With r2SCAN+rVV10, we obtain for MgCl6 (C2/m, No. 12) a B0 of 18 GPa.
With r2SCAN+rVV10, we obtain for Sn8MnHg7Ag16Se8S24 (Cm, No. 8) a V/N of 24.9 Å³ per atom.
Calculations on mariinskite (Cr2BeO4) with r2SCAN+rVV10 yield a calculated density of 4.69 g/cm³, an energy above the convex hull of competing phases of -5 meV per atom and a cohesive energy per atom of 5.90 eV/atom. As measured, it has a density of 4420 kg/m³.
With r2SCAN, we obtain for Li2V6O13 (C2/m) a particle elongation (Gibbs–Wulff construction) of 1.16, a Wulff shape flatness of 1.347, an area fraction of the dominant facet family in the Wulff shape of 37 %, a mean surface energy of the equilibrium morphology of 0.75 J m-2 and a formation energy E_f of 5 nm NPs of -2.503 eV/atom.
With r2SCAN, we obtain for K2GeOS2 (Cmc21, No. 36) a calculated density of 2.48 g/cm³, an energy above the convex hull of competing phases of 48 meV per atom and a cohesive energy per atom of 3.75 eV/atom.
With r2SCAN, we obtain for the (10-2) surface of Sc3ReO (C2/m) an E_surf of 1.49 J m-2.
With r2SCAN, we obtain for a neutral Cr vacancy in CrRh3 (Pm-3m) a change in total cell magnetization due to one vacancy of 2.82 μB.
With r2SCAN+rVV10, we obtain for the (310) surface of MgCN2 (I-42d, No. 122) an E_surf of 0.77 J m-2.
Calculations on the (010) surface of MgNa2Te2 (Ibam, No. 72) with r2SCAN yield an IP of 5.09 eV.
With r2SCAN, we obtain for PtKAs (P213, No. 198) a V/N of 24.9 Å³ per atom.
Calculations on Rb6PdSn2 (R-3m) with r2SCAN yield a magnetic moment of 0.00 μB/atom.
With r2SCAN, we obtain for Ti2PbO6 (C2/m, No. 12) (element: O, face: (0 0 1)) an O vacancy formation energy E_vac at the surface of 1.28 eV.
With r2SCAN, we obtain for Al5FeMn4 (P4/mmm, No. 123) a formation energy from the elements of -0.30 eV/atom.
Calculations on BeZnGe2N4 (Pc, No. 7) with the study of doping limits (r2SCAN, against HSE06's band edges) yield a p-type doping limit above the VBM of 1.30 eV, an n-type doping limit below the CBM of 0.90 eV and a doping limit (lesser of n-type and p-type) of 0.90 eV.
With r2SCAN, we obtain for Pr2AsSe (R-3m, No. 166) (no spin) a calculated density of 6.49 g/cm³ and a Fermi-level density of states of 0.356 per eV per atom.
With r2SCAN, we obtain for Pd4AuCd3 (Pmmm) a magnetic moment of 0.00 μB/atom.
Calculations on CoMn15Ca8Sb16 (Cm, No. 8) with r2SCANh yield a formation energy from the elements of -0.71 eV/atom.
With r2SCAN, we obtain for the (105) surface of Fe4Co (I4/mmm) an E_surf of 2.66 J m-2.
With r2SCAN, we obtain for ScFeGa5 (P4/mmm) a B0 of 92 GPa.
With r2SCAN+D4, we obtain for Sc2TeI2 (R-3m) a formation energy from the elements of -1.32 eV/atom.
With r2SCAN, we obtain for Ba2IrO5 (Pnma) a particle elongation (Gibbs–Wulff construction) of 1.639, a Wulff shape flatness of 1.25, an area fraction of the dominant facet family in the Wulff shape of 38 %, a mean surface energy of the equilibrium morphology of 0.65 J m-2, a formation energy E_f of 5 nm NPs of -1.983 eV/atom and an equilibrium crystal shape (ECS) sphericity Ψ of 0.88.
Calculations on GaAgTeSe (I212121, No. 24) with HSE06+D3 yield a V/N of 26.5 Å³ per atom.
Calculations on SnGe7 (P-43m) with r2SCAN+rVV10 yield a shear modulus of 48 GPa and an elastic modulus (E) of 117 GPa.
With r2SCAN, we obtain for sulvanite Cu3NbTe4 (P-43m) a shear modulus of 23 GPa and an elastic modulus (E) of 57 GPa.
Calculations on Be36C36PN71 (Fmm2, No. 42) with a fit to the RPA's screening (on r2SCAN's bands) yield a reciprocal screening length of 1.38 Å⁻¹.
Calculations on CdRu47Co16 (Cm, No. 8) with r2SCAN yield a calculated density of 11.72 g/cm³, an energy above the convex hull of competing phases of 149 meV per atom, a cohesive energy per atom of 5.67 eV/atom and a Fermi-level density of states of 0.94 per eV per atom.
Calculations on SnCaSe2 (P4/mmm, No. 123) with r2SCAN yield a magnetic moment of 0.00 μB/atom.
With r2SCAN+rVV10, we obtain for CuC3N3H4Cl (P-1, No. 2) a shear modulus of 11 GPa and an elastic modulus (E) of 28 GPa.
Calculations on the (0001) surface of BaZnBe2O4 (P-62c) with r2SCAN yield an E_surf of 0.81 J m-2.
With r2SCAN+rVV10, we obtain for the (001) surface of LiGe3AsTe5 (Cm, No. 8) an E_surf of 0.33 J m-2.
With r2SCAN, we obtain for the (107) surface of Ga10NiCe2 (I4/mmm, No. 139) an E_surf of 0.92 J m-2.
With r2SCAN, we obtain for D022 Al3V (I4/mmm, No. 139) a V/N of 14.4 Å³ per atom.